DFT results

MgTi2O4 [Cmcm], +3% biaxial strain in the (001) plane by DFT (PBEsol) => density of states within about 0.4 eV of the Fermi level 0.463 states/eV per atom, energy relative to the unstrained cell 20.82 meV/atom, mean in-plane stress, positive in tension 11.30 GPa
trigonal Ba2CoZnO2S2 [P3m1], (0001)-plane biaxial strain: +1.2% by LAK => magnetic moment 0.38 μB per atom
orthorhombic In4AlAs3Sb2 [Imm2] by DFT (PBEsol) => shear modulus (Hill average) 25.06 GPa, Young's modulus (Hill average) 64.80 GPa, Poisson's ratio (Hill average) 0.293, Vickers hardness (empirical estimate) 3.784 GPa, longitudinal speed of sound in a polycrystal 3.991 km/s, transverse speed of sound in a polycrystal 2.160 km/s
orthorhombic WV3O8 [Cmmm], (001)-plane biaxial strain: -1% by r2SCAN meta-GGA => volume 10.2 Å³ per atom
BaMnSb [P4/nmm] by HSE06 hybrid DFT (remark: not the ground state) => theoretical band gap 0.00 eV
trigonal Hf2CoCu3Al2 [P3m1], -0.8% strain applied along the [11-20] axis by HSE06 hybrid DFT => density of states within about 0.2 eV of the Fermi level 0.402 states/eV per atom, energy relative to the unstrained cell 0.499 meV/atom, uniaxial stress, positive in tension -1.478 GPa
Gd2Zn2In [P4/mbm], on the lattice of Gd2Cu2In by DFT (PBEsol) => magnetic moment 3.00 μB per atom
orthorhombic In4AlP3As2 [Imm2] by revTPSS => electron effective mass 0.06 electron masses